## Sc$_{6}$Rh$_{5}$ [Immm, orthorhombic]
r²SCAN results
modulus of rigidity (G): 49 GPa
tensile modulus: 130 GPa

## ZrPtZn [Pnma, orthorhombic]
r²SCAN results
modulus of rigidity (G): 28 GPa
tensile modulus: 80 GPa

## Zn$_{5}$Te$_{4}$Se [Imm2, orthorhombic]
r2SCAN+rVV10 results
modulus of rigidity (G): 26 GPa
tensile modulus: 67 GPa

## Mn3FeGe2 [Ibam]
r²SCAN results
modulus of rigidity (G): 30 GPa
tensile modulus: 81 GPa

## KMg2Cd2As3 [R-3m]
r²SCAN results
modulus of rigidity (G): 26 GPa
tensile modulus: 63 GPa

## Sr$_{4}$Pt$_{3}$Cu [Pmm2, orthorhombic]
r2SCAN+rVV10 results
modulus of rigidity (G): 25 GPa
tensile modulus: 65 GPa

## P$_{4}$O$_{7}$S [P$\bar{1}$, triclinic]
r²SCAN results
modulus of rigidity (G): 4 GPa
tensile modulus: 10 GPa

## Y$_{2}$FeC$_{4}$ [Ibam, orthorhombic]
r²SCAN results
modulus of rigidity (G): 69 GPa
tensile modulus: 179 GPa

## Zn$_{2}$TeSe [R3m, rhombohedral]
r2SCAN+rVV10 results
modulus of rigidity (G): 27 GPa
tensile modulus: 70 GPa

## VTc [Pm-3m]
r²SCAN results
modulus of rigidity (G): 137 GPa
tensile modulus: 352 GPa

## Bi$_{4}$MgO$_{9}$ [P2/c, monoclinic]
r²SCAN results
modulus of rigidity (G): 37 GPa
tensile modulus: 97 GPa

## YCo4B [P6/mmm]
r²SCAN results
modulus of rigidity (G): 77 GPa
tensile modulus: 200 GPa

## Cd$_{8}$Zn$_{3}$RuTe$_{12}$ [P1, triclinic]
r²SCAN results
modulus of rigidity (G): 15 GPa
tensile modulus: 39 GPa

## AgIn$_{3}$Sb$_{2}$Te$_{2}$ [P$\bar{4}$m2, tetragonal]
r²SCAN results
modulus of rigidity (G): 18 GPa
tensile modulus: 46 GPa

## Y2Pt3Al5 [Ibam]
r²SCAN results
modulus of rigidity (G): 32 GPa
tensile modulus: 88 GPa

## TiMoN$_{2}$ [Pmmn, orthorhombic]
r²SCAN results
modulus of rigidity (G): 216 GPa
tensile modulus: 532 GPa